Computed values

Q: What does r2SCAN meta-GGA give for ScHfCoCu (space group F-43m)?
A: The shear modulus μ is 56.9 GPa, the modulus of elasticity in tension is 148 GPa, the Poisson's ratio ν is 0.30, the theoretical density is 8.86 g/cm^3, the K is 121 GPa and the Ranganathan–Ostoja-Starzewski anisotropy index is 0.20.

Task: estimate the r2SCAN meta-GGA result for NiPt3Ge4 (space group Pm).
Answer: shear modulus μ 63.8 GPa, modulus of elasticity in tension 168 GPa, Poisson's ratio ν 0.32, theoretical density 12.4 g/cm^3, K 156 GPa and Ranganathan–Ostoja-Starzewski anisotropy index 0.34